Simulation summary

crystal	case	method	remark	result
a free-standing (001) film of 12 cation layers cut from polar orthorhombic (Pca21) HfO2	polar axis c, with 1 × (F⁻ added on the positive face and O replaced by F on the negative face) per 26 Å² cell	r2SCAN+rVV10	not checked against measurements	deviation of the cation interplanar spacing d_7,8 from its bulk value (planes indexed from the surface with positive polarization charge) -0.1 %; deviation of the cation interplanar spacing d_8,9 from its bulk value (planes indexed from the surface with positive polarization charge) -0.1 %; deviation of the cation interplanar spacing d_9,10 from its bulk value (planes indexed from the surface with positive polarization charge) -0.2 %; deviation of the cation interplanar spacing d_10,11 from its bulk value (planes indexed from the surface with positive polarization charge) 0.5 %; deviation of the cation interplanar spacing d_11,12 from its bulk value (planes indexed from the surface with positive polarization charge) -1.0 %
isolated slab with 8 metal-atom layers built from bulk ferroelectric Pca21 ZrO₂ in the (011) orientation	polar c axis, NH₂⁻ groups added to the positive face and H⁺ ions to the negative face, 1 of each per 38 Å² surface cell	r2SCAN+rVV10	not checked against measurements	deviation of the cation interplanar spacing d_7,8 from its bulk value (planes indexed from the surface with positive polarization charge) -9.8 %
isolated slab with 8 metal-atom layers built from bulk ferroelectric Pca21 Hf₀.₅Zr₀.₅O₂ in the (101) orientation	polarization along the c axis, alternating Hf/Zr layers, per 37 Å² surface cell: 4 adsorbed H₂O per side, 1 H⁺ moved from the positive to the negative side	r2SCAN+rVV10	not checked against measurements	deviation of the cation interplanar spacing d_7,8 from its bulk value (planes indexed from the surface with positive polarization charge) -1.2 %